Calculated properties

GGA-PBE run on Zr3HfO8 (C222, No. 21), +0.75% isotropic strain within the (001) plane (remark: doubtful) finished: hole mass (harmonic mean over directions) = 1.238 m_e
GGA-PBE run on Zr2BiLiO6 (P4/mmm, No. 123) (remark: doubtful) finished: hole mass (harmonic mean over directions) = 1.662 m_e